Calculated properties

* FeBiSrRaO6 (space group F-43m): r2SCAN+U shortest Fe–O distance 2.02 Å, shortest Bi–O distance 2.11 Å, shortest Ra–O distance 2.92 Å, shortest Sr–O distance 2.92 Å